Calculated properties

According to DFT-r2SCAN, silver metasilicate (Ag2SiO3) [P212121] has a calculated bandgap energy of 1.01 eV.

According to DFT-r2SCAN, Bi8Zn16NbV7O48 [P1] has a calculated bandgap energy of 3.04 eV.

At the revTPSS level, Cu3Au-type ScPt3 shows a calculated bandgap energy of 0.00 eV.

According to DD-r2SCANH with spin-orbit coupling, strontium nitrate (Sr(NO3)2) [Pa-3] has a calculated bandgap energy of 8.90 eV.